First-principles data

crystal & space group & functional & volume per atom [A^3/atom] \\
\hline
HfMoSi2C4 & P3m1 & r2SCAN & 12.3 \\